Calculations on N5 Sc3 Ti5 (space group C2/m) with r²SCAN yield a formation energy of -1.63 eV per atom.

With r²SCAN+rVV10, we obtain for K2 Sb6 Th5 (space group R-3m) a formation energy of -0.94 eV per atom.

Calculations on O12 Sc4 Zr3 (space group P-1) with r²SCAN yield a formation energy of -3.78 eV per atom.

With r²SCAN, we obtain for LaP3N6 (space group Pa-3) a formation energy of -0.91 eV per atom.

Calculations on AgHg2BSe4 (space group I-4) with HSE06+D3 yield a formation energy of -0.19 eV per atom.

Calculations on Bi4 F2 O5 (space group P21) with r²SCAN yield a formation energy of -1.62 eV per atom.

Calculations on Ba5O4 (space group I4/m) with r²SCAN yield a formation energy of -2.39 eV per atom.

With HSE06+D3, we obtain for As3 Cs3 Mg2 Zn1 (space group Pmmn) a formation energy of -0.74 eV per atom.

With r²SCAN, we obtain for O2 Pd1 (space group Pnma) a formation energy of -0.44 eV per atom.

With r²SCAN+rVV10, we obtain for Ba5La3Sb6 (space group P21) a formation energy of -1.35 eV per atom.

Calculations on Ag1 Hg1 I1 Te1 (space group Pmma) with HSE06+D3 yield a formation energy of -0.22 eV per atom.

Calculations on Cu2 Ge1 Mg1 Se4 (space group Pmn21) with r²SCAN yield a formation energy of -0.58 eV per atom.

Calculations on Sb1 Te3 W2 (space group Pmn21) with r²SCAN+rVV10 yield a formation energy of 0.04 eV per atom.

Calculations on Ce2 Li1 Os3 (space group C2/m) with r²SCAN yield a formation energy of -0.12 eV per atom.

Calculations on Li3BiSn2O8 (space group P43212) with r²SCAN yield a formation energy of -1.75 eV per atom.

Calculations on Ag2 Ga1 Te3 (space group Imm2) with r²SCAN yield a formation energy of -0.21 eV per atom.

With r²SCAN, we obtain for Ga1 Ge2 Pt2 (space group P63/mmc) a formation energy of -0.47 eV per atom.

With r²SCAN, we obtain for O32 Sb11 Ta4 V1 (space group P1) a formation energy of -2.02 eV per atom.

With PBEsol, we obtain for Bi1 Pa1 Zr1 (space group I4/mmm) a formation energy of -0.12 eV per atom.

Calculations on Co1 Sn1 Te1 (space group Pbca) with r²SCAN yield a formation energy of -0.08 eV per atom.

Calculations on Cr1 Mn4 Si2 (space group Ibam) with r²SCAN yield a formation energy of -0.21 eV per atom.

Calculations on Sc15Ga5Sn4 (space group Cmcm) with r²SCAN yield a formation energy of -0.67 eV per atom.

Calculations on Ge1 Ir1 O4 (space group Cmmm) with r²SCAN yield a formation energy of -1.28 eV per atom.

Calculations on Cu1 Ge4 P2 Pd1 S2 Zr4 (space group P-4m2) with r²SCAN yield a formation energy of -0.94 eV per atom.

Calculations on Cs3 O5 V1 (space group Cm) with r²SCAN yield a formation energy of -1.99 eV per atom.

With r²SCAN, we obtain for Hf2 O3 S1 (space group P21/c) a formation energy of -3.23 eV per atom.

Calculations on Cs2 F2 O11 Sr3 Ti4 (space group Amm2) with r²SCAN+rVV10 yield a formation energy of -3.39 eV per atom.

With r²SCAN+U, we obtain for Ca2FeAlO5 (space group Pmc21) a formation energy of -2.90 eV per atom. Experiment gives Ca4Al2Fe2O10 (Ima2) a formation enthalpy of -5070 kJ/mol (298 K).

Calculations on FrLi3Al8Sb4Te8 (space group P1) with r²SCAN+D4 yield a formation energy of -0.63 eV per atom.

Calculations on Ga1 In7 O12 (space group R-3) with r²SCAN yield a formation energy of -1.86 eV per atom.

With r²SCAN, we obtain for N1 Y1 (space group Cmmm) a formation energy of -1.75 eV per atom. Experimentally, N1 Y1 (Fm-3m) has a formation enthalpy of -301 kJ/mol (298 K).

Calculations on Ru4 Ti5 (space group P-3m1) with r²SCAN yield a formation energy of -0.71 eV per atom.